Calculated properties

1. ZrGa$_{3}$ (space group #194): r²SCAN density ρ 7.14 g/cm³, cohesive energy of the solid 3.96 eV/atom, electronic DOS g(E$_{F}$) 0.34 per eV per atom
2. sodium acid fluoride (space group #62), no spin: PBE density ρ 1.49 g/cm³, cohesive energy of the solid 3.63 eV/atom; vs experimental value: NaHF2 (R-3m): density = 2.14 g/cm³